First-principles data

Mg2TeO5 (C2/c) | the study of doping limits (r2SCAN, against HSE06's band edges) | p-type Fermi level limit above Ev: 1.37 eV
TaSbO4 (P-1) | the study of doping limits (r2SCAN, against HSE06's band edges) | p-type Fermi level limit above Ev: 1.47 eV
cubic zinc selenide | the study of doping limits (r2SCAN+rVV10, against HSE06's band edges) | p-type Fermi level limit above Ev: -0.51 eV | upper limit of the Fermi level under n-type doping, measured down from the CBM: -0.04 eV
SnGa4Sb2Te (I-42m) | the study of doping limits (r2SCAN, against HSE06's band edges) | p-type Fermi level limit above Ev: 0.10 eV | upper limit of the Fermi level under n-type doping, measured down from the CBM: 0.367 eV
aluminum monoselenide (R3m) | the study of doping limits (r2SCAN+rVV10, against HSE06's band edges) | p-type Fermi level limit above Ev: -0.30 eV | higher of the two doping limits, each measured into the gap from its band edge: -0.30 eV
tetradymite-type Sb2Te2Se (R-3m) | the study of doping limits (r2SCAN+rVV10, against HSE06's band edges) | p-type Fermi level limit above Ev: -0.19 eV | upper limit of the Fermi level under n-type doping, measured down from the CBM: 0.10 eV
Nb2ZrZnO8 (P2) | the study of doping limits (r2SCAN, against HSE06's band edges) | p-type Fermi level limit above Ev: 2.41 eV
CuSi2P3 (Cc) | the study of doping limits (r2SCAN, against HSE06's band edges) | p-type Fermi level limit above Ev: -0.48 eV | upper limit of the Fermi level under n-type doping, measured down from the CBM: -0.36 eV
ordered Mg0.2Cd0.8Te (I-4m2) | the study of doping limits (r2SCAN+rVV10, against HSE06's band edges) | p-type Fermi level limit above Ev: -0.02 eV | upper limit of the Fermi level under n-type doping, measured down from the CBM: -0.13 eV | higher of the two doping limits, each measured into the gap from its band edge: -0.02 eV
ordered Cd0.25Zn0.75O (Pmn21) | the study of doping limits (r2SCAN, against HSE06's band edges) | p-type Fermi level limit above Ev: 0.14 eV | upper limit of the Fermi level under n-type doping, measured down from the CBM: -1.73 eV | lesser of the p-type doping limit above EV and the n-type doping limit below EC: -1.73 eV
ZrMgNd2O6 (P21/c) | the study of doping limits (r2SCAN, against HSE06's band edges) | p-type Fermi level limit above Ev: 2.01 eV | upper limit of the Fermi level under n-type doping, measured down from the CBM: 0.93 eV
L-antimony(III) oxyfluoride | the study of doping limits (r2SCAN+rVV10, against HSE06's band edges) | p-type Fermi level limit above Ev: 1.08 eV | upper limit of the Fermi level under n-type doping, measured down from the CBM: 1.61 eV